CaClHO (P63mc)
functional: HSE06+D3(BJ)
computed max. energy gap near E_F: 6.901 eV
computed HOMO-LUMO energy gap ΔE_HL: 6.901 eV